Computed values

formula	space group	case	method	remark	result
low-density amorphous InGaZnO4 (5.53 g/cm³) with one O atom replaced by N	-	charge 0, with N bonded to Ga at 1.88 Å, Zn at 1.89 Å, In at 2.20 Å	DFT (r2SCAN)	a learned potential made the glass	Bader charge q_Bader of that N -1.18 e
gas-phase reaction Hf(CH3O)3Cp + cyclo[OSiH2OSiH2] → Hf(OSiH2OSiH2OCH3)(CH3O)2Cp	-	second reactant: a molecular model of a siloxane ring of two Si; surface modeled: silica	ωB97X-D3(BJ)	-	Hirshfeld charge on Hf in the product 0.74 e; Hirshfeld atomic charge of the silicon at the reaction centre in the product 0.46 e
hydroxylated monoclinic HfO2(-111) with 2.3 terminal OH, 2.3 bridging OH and 2.3 H2O per nm²	-	etch step *Hf + *OH + HF(g) + H2O(g) → *Hf-F + H2O(g) + H2O(g) (HF turning OH into H2O, with H2O as the proton's relay), 1.31 nm² slab cell	RPBE//r²SCAN+rVV10	not checked against measurements; a better way to the gas may need less	desorption energy (E_des) of both product molecules 0.73 eV
amorphous Hf2Si2O5N2	-	reaction Hf-O + H2O → Hf-OH + H-O of one molecule with one Hf-O bond, at one 2.11 Å bond picked as typical, with the attacked Hf bonded to 4 O and 2 N, and the leaving O to 1 Si and 2 Hf at angles of 97° and 100° to the bond	r²SCAN+rVV10	a learned potential made the glass; other bonds change too	zero-point contribution to the precursor-state energy (referenced to the gas-phase molecule and pristine glass) 0.09 eV
Mg/Ti co-substituted wurtzite GaN with cation-site fractions of 4.17% Mg and 4.17% Ti	-	fully relaxed, single Ga44Mg2Ti2N48 SQS	DFT (r2SCAN)	not checked against measurements	open-circuit LA velocity along c, vL^D 8.03 km s⁻¹
single Co atom on freestanding 1T-PtS2 monolayer with one S vacancy in the top S layer	-	-	rev-vdW-DF2 on r²SCAN+rVV10 geometries	not checked against measurements; assumes that the spin changes freely	Ea for penetration of the sheet from above, from the landing site 2.04 eV; Eb(bottom→top) through the sheet, referenced to the landing site 1.43 eV
amorphous SiO2 with 4.1 OH per nm²	-	reaction O-H* + Hf(MeCp)2Me(OMe) → O-Hf(MeCp)2(OMe)* + CH4 (Hf(MeCp)2Me(OMe) = methoxo(methyl)bis(methylcyclopentadienyl)hafnium) at a full inhibitor layer of bis(dimethylamino)dimethylsilane (bound by SiMe2(NMe2)2 + H* → SiC4H12N* + C2H7N; 2.1 per nm²), 1.45 nm² cell, gas at 10 Pa	transition-state theory on r²SCAN+rVV10	not checked against measurements; one patch of a glass that a learned potential made; the slab has a lower form; with estimated vibrations	log10 of the net rate per site in s⁻¹ at 150 °C, ignoring competing reactions -9.8; log10 of the net rate per site in s⁻¹ at 250 °C, ignoring competing reactions -8.4; log10 of the net rate per site in s⁻¹ at 350 °C, ignoring competing reactions -7.4
Sm:Hf0.5Zr0.5O2 in the antipolar Pbca phase, 6.25 cation% Sm, with compensating V_O on 1.56% of O sites	-	fully relaxed, single Hf15Zr15Sm2O63 SQS	DFT (r2SCAN)	not checked against measurements	relative energy (polar Pca2_1 phase = 0) -8.1 meV per formula unit
[VO3F]²⁻(aq)	-	tetrahedral geometry, singlet state	ωB97M-V/SMD//B3LYP-D4 with no outer waters	-	energy of the highest occupied molecular orbital -9.212 eV; energy of the lowest unoccupied molecular orbital (which may be diffuse) 1.019 eV; ΔE_solv (continuum model) -951.3 kJ mol⁻¹; molecular dipole moment referenced to the center of mass 2.96 D
Si-terminated MnP-type NiSi(001) with one adsorbed C atom per cell	-	cut with its top layer 0.59 Å above the next (Ni) layer, 103 Å² surface cell	DFT (r2SCAN)	the bare face reconstructs in this cell	average Ni-C bonding distance, added atoms to substrate atoms 2.06 Å; average Si-C bonding distance, added atoms to substrate atoms 1.77 Å
F in the asymmetric 52.2° Σ75 (3 -4 0)/(2 -11 10) boundary of a bcc Mo bicrystal	-	most stable arrangement found, 2.69 solute atoms per nm²	DFT (r2SCAN)	not checked against measurements; the solute changed the boundary's structure; a lower structure may exist	segregation energy per solute, mean, from its most favourable site in bulk Mo (negative if bound) -3.48 eV
loss of one H atom from adsorbed CH2C(C)O to the Rh(211) surface, leaving CHC(C)O* and H*	-	-	non-spin-polarized r²SCAN+rVV10//rev-vdW-DF2	the same calculation in rev-vdW-DF2 missed its lab check; these minima needn't be the lowest	Ea,fwd (from the adjacent pre-TS minimum) 0.264 eV; activation energy for the back reaction from the local minimum just after the saddle point 0.685 eV
Lu6MoSb2	P-62m	r2SCAN-relaxed structure	DFT (r2SCAN)	without dispersion, so weakly bound layers or chains may lie too far apart	a-axis ρ₀λ figure of merit in the constant-mean-free-path approximation 85.8 ×10⁻¹⁶ Ω m²; c-axis ρ₀λ figure of merit in the constant-mean-free-path approximation 198 ×10⁻¹⁶ Ω m²; product of bulk resistivity and electron mean free path ρ0λ (constant λ, conductivity averaged over directions) 106 ×10⁻¹⁶ Ω m²
monoclinic (P21/c) Hf0.5Zr0.5O2	-	clamped to the polar phase's (001) plane at -2% biaxial strain, in its own lowest orientation, one quasi-random Hf16Zr16O64 cell	r²SCAN+rVV10	not checked against measurements	smallest pseudocubic lattice constant 4.939 Å; middle pseudocubic lattice parameter 5.145 Å; longest pseudocubic lattice constant 5.346 Å
the reaction CH2NH2* → CHNH2* + H* on Si-terminated HfSi(210) (axes b < c < a)	-	-	RPBE//rev-vdW-DF2	not checked against measurements	energy change of the surface reaction, each species adsorbed on its own -0.05 eV
amorphous In-Ga-Zn oxide (In:Ga:Zn = 2:1:2)	-	O atom (bonded to 2 In and 1 Ga at 1.86 to 2.08 Å), defect-free, quenched sample 2	LAK on r²SCAN geometries	such values missed their lab check; a learned potential made the glass	nuclear quadrupole coupling constant C_Q of ¹⁷O 5.58 MHz
Ge	Fd-3m	ordered alloy with Pb substituting for 1 of 16 Ge atoms, charge-neutral Ge15Pb cell with F-43m symmetry, under [111] uniaxial tensile stress, remaining stresses zero	RPBE	-	tensile Cauchy stress σ at a strain of 15% 8.96 GPa; tensile Cauchy stress σ at a strain of 17.5% 8.82 GPa; tensile Cauchy stress σ at a strain of 20% 8.26 GPa
amorphous Si4O5N2	-	reaction Si-N + NH3 → Si-NH2 + H-N of one molecule with one Si-N bond, at one 1.71 Å bond picked as typical, with the attacked Si bonded to 1 O and 3 N, and the leaving N to 3 Si at angles of 113° and 119° to the bond	r²SCAN+rVV10	barely checked against measurements; a learned potential made the glass; other bonds change too; probably about 0.2 eV too low, to judge by coupled cluster on molecules; includes the molecule's move from another atom, where it may react more easily; the attacked bond doesn't fully break	activation energy Ea from the lowest-energy pre-reaction state at the bond 2.56 eV
isolated neutral Ge–Ir diatomic system	-	lowest electronic state found, classical scattering, repulsive part of the potential, vs. center-of-mass energy	scalar-relativistic r²SCAN	not checked against measurements	momentum-transfer cross section at 100 eV 4.58 Å²; momentum-transfer cross section at 300 eV 3.01 Å²; momentum-transfer cross section at 1000 eV 1.71 Å²; momentum-transfer cross section at 3000 eV 0.960 Å²
α-Si3N4	P31c	N-site S, substitutional on Wyckoff letter c (multiplicity 6), silicon coordination number 3, mean neighbour distance 1.73 Å	hybrid DFT (HSE06)	the host's gap may be too narrow; this method missed its lab check	(+/−) CTL above the VBM 4.19 eV; (+/−) CTL below the CBM 1.94 eV; (−/3−) CTL above the VBM 5.17 eV; (−/3−) CTL below the CBM 0.97 eV
Si(110), with one H on each top Si atom	-	(tert-butyl)phosphine adsorbed, 1.25 nm² cell, gas at 10 Pa	transition-state theory on ωB97M-V//r²SCAN+rVV10	not checked against measurements	common logarithm of the fraction of sites occupied by the intact molecule at equilibrium at 250 °C, disregarding reactions -9.0
Mg at the coincidence interface of Cu(111) with bcc Ta(110)	-	one solute atom per 0.78 nm², matched at 14:10 surface cells, rotated by 10.2°, Ta strained by 3.1% and -2.7%	RPBE	not checked against measurements; an idealized interface, with no sites tried inside the Ta	E_seg at the most favorable segregation site, relative to a substitutional site in bulk Cu (negative if bound) -0.21 eV
NiGe2	Cmce	r2SCAN structure, axes c < b < a	HSE06 + Boltzmann transport with a constant relaxation time	the same calculation in r2SCAN missed its lab check on Hall coefficients for a constant mean free path	295 K ordinary Hall coeff. (low field, B along a, − for electrons, + for holes) 3.42 ×10⁻¹⁰ m³/C; weak-field ordinary Hall coefficient at 295 K with the magnetic field along the b axis -0.741 ×10⁻¹⁰ m³/C; ordinary Hall resistivity per unit field ρH/B at 295 K for weak B along c (negative for electron-like conduction) -1.29 ×10⁻¹⁰ m³/C; ordinary ⟨RH⟩ (295 K, B → 0, orientation average) 0.463 ×10⁻¹⁰ m³/C
ion-pair production in the gas phase (e + WHF → WF⁺ + H⁻ + e)	-	-	ωB97M-V//ωB97X-D3(BJ)	not checked against measurements	thermochemical threshold Eth(0 K) 10.33 eV
amorphous indium gallium zinc oxide with an atomic ratio of In:Ga:Zn = 10:1:1	-	O atom (bonded to 3 In and 1 Zn at 1.93 to 2.32 Å), defect-free quenched configuration #1	LAK on r²SCAN geometries	such values missed their lab check; a learned potential made the glass	nuclear quadrupole coupling constant C_Q of ¹⁷O -2.54 MHz
ion-pair production in the gas phase (e + MoCl5(NCO) → MoCl5⁺ + NCO⁻ + e)	-	-	B2GP-PLYP-D3(BJ)//ωB97X-D3(BJ)	not checked against measurements	thermochemical threshold Eth(0 K) 7.40 eV
adsorbed Si2H6 + adsorbed Br → adsorbed SiH3SiH2 + adsorbed HBr on Si-terminated Mo3Si(110)	-	-	optB88-vdW//rev-vdW-DF2	not checked against measurements; an adsorbate has partly split	energy change of the surface reaction, each species adsorbed on its own 0.66 eV
gaseous bis(1-dimethylamino-2-methyl-2-propoxo)tin (Sn(dmamp)2)	-	O atom (bonded to C and Sn; one of 2 alike), isolated-molecule calculation	HSE06 ΔSCF on r²SCAN+rVV10 geometries	-	O 1s BE (vs. E_vac, one-point calibration to experiment) 535.14 eV; O 1s chemical shift referenced to the oxygen atom bonded to 2 H in the free H2O molecule -4.76 eV
polar o-HfO2 co-doped on the cation sublattice with In (6.25%) and Ta (6.25%)	-	stress-free, one Hf28In2Ta2O64 SQS, monodomain, 1 = long axis, 3 = polarization direction with fluorite as the nonpolar reference	DFT-PBEsol	not checked against measurements	C44 89 GPa; C55 87 GPa; C66 128 GPa
H3PO4-assisted hydrolysis of the Si–N bond in the silicon nitride cluster model Si(NH2)2(OH)-N(SiH3)2 in aqueous solution	-	1 M etchant, 3 more waters treated explicitly, associative channel	ωB97M-V/C-PCM//B3LYP-D4	this method missed its lab check; the change with temperature is unreliable; probably overstates the barrier, as another protonated group would leave first; ωB97M-V's Si-N barriers are far below those from measured etch rates	log10(k_Eyring/s⁻¹) per bond at 80 °C with 1 mol/L etchant 3.2; log10(k_Eyring/s⁻¹) per bond at 160 °C with 1 mol/L etchant 5.0
(302)/[010] symmetric tilt GB of rutile TiO2	-	-	DFT (r2SCAN)	from thin grains and few k-points, so it can be tenths of an eV off; the two grains' band edges are offset, which narrows the gap; may depend on the cell's size; a lower structure may exist; the boundary is a wide layer	theoretical band-gap energy 2.22 eV
CaSi2	R-3m	Si excess of 0.2 at.%	PBEsol + transition-state theory with r²SCAN vibrations	the same calculation in r2SCAN missed its lab check on diffusion in compounds; a lower path may exist	Ea(Si, ⊥ c, 300 °C) for net transport, non-tracer 1.29 eV; log10 of the mass-transport (not tracer) diffusion coefficient of Si in cm²/s at 100 °C in the basal plane -17.4; log10 of the mass-transport (not tracer) diffusion coefficient of Si in cm²/s at 300 °C in the basal plane -12.7; log10 of the mass-transport (not tracer) diffusion coefficient of Si in cm²/s at 400 °C in the basal plane -11.0